Calculated properties

Calculations on the perovskite compound PbTiO<sub>3</sub> (epitaxial (001) film, in-plane biaxial strain of 0%, orthorhombic Amm2, pseudocubic a ≤ b) with PBEsol on r2SCAN+rVV10 geometries (remark: not checked against measurements) yield a mean Pb Born charge Z* parallel to a of 3.73 e, an average Pb Born charge Z* parallel to b of 3.73 e, a mean lead Born dynamical charge along c of 3.80 e, a mean Ti Born charge Z* parallel to a of 5.90 e, an average Ti Born charge Z* parallel to b of 5.90 e and a mean titanium Born dynamical charge along c of 6.43 e.